DFT results

Task: estimate the r²SCAN+rVV10//rev-vdW-DF2 result for O2 adsorbed on Cu(111) (remark: the same calculation in rev-vdW-DF2 missed its lab check on binding energies).
Answer: adsorption Gibbs free energy ΔG$_{ads}$(T, p) at T = 200 °C and p = 10 Pa, harmonic approximation 0.03 eV, adsorption Gibbs free energy ΔG$_{ads}$(T, p) at T = 300 °C and p = 10 Pa, harmonic approximation 0.28 eV and adsorption Gibbs free energy ΔG$_{ads}$(T, p) at T = 400 °C and p = 10 Pa, harmonic approximation 0.52 eV

Q: What does r²SCAN+rVV10//rev-vdW-DF2 give for CH2CHCCH adsorbed on Si-terminated hexagonal MoSi2(10-11) (remark: the same calculation in rev-vdW-DF2 missed its lab check on binding energies)?
A: The adsorption Gibbs free energy ΔG$_{ads}$(T, p) at T = 200 °C and p = 10 Pa, harmonic approximation is -2.41 eV, the adsorption Gibbs free energy ΔG$_{ads}$(T, p) at T = 300 °C and p = 10 Pa, harmonic approximation is -2.08 eV and the adsorption Gibbs free energy ΔG$_{ads}$(T, p) at T = 400 °C and p = 10 Pa, harmonic approximation is -1.76 eV.

Task: estimate the r²SCAN+rVV10//rev-vdW-DF2 result for CH$_3$C(CH$_3$)O(ads) on Rh(111) (remark: the same calculation in rev-vdW-DF2 missed its lab check on binding energies; the slab's lower magnetic state isn't used).
Answer: adsorption Gibbs free energy ΔG$_{ads}$(T, p) at T = 200 °C and p = 10 Pa, harmonic approximation 0.18 eV, adsorption Gibbs free energy ΔG$_{ads}$(T, p) at T = 300 °C and p = 10 Pa, harmonic approximation 0.47 eV and adsorption Gibbs free energy ΔG$_{ads}$(T, p) at T = 400 °C and p = 10 Pa, harmonic approximation 0.75 eV

Q: What does optB88-vdW//rev-vdW-DF2 give for the cyclo-C(CH$_2$CH$_3$)CH$_2$CH$_2$CH$_2$CH$_2$CH adsorption structure on Mo(110) (remark: the same calculation in rev-vdW-DF2 missed its lab check on binding energies)?
A: The adsorption Gibbs free energy ΔG$_{ads}$(T, p) at T = 200 °C and p = 10 Pa, harmonic approximation is -0.20 eV, the adsorption Gibbs free energy ΔG$_{ads}$(T, p) at T = 300 °C and p = 10 Pa, harmonic approximation is 0.09 eV and the adsorption Gibbs free energy ΔG$_{ads}$(T, p) at T = 400 °C and p = 10 Pa, harmonic approximation is 0.38 eV.